Within HSE06, K3Ba6Bi2SbO3 (C2/m) is found to have an energy of mixing from KBa2BiO and KBa2SbO in the P4/mmm structure of 0.373 meV/atom.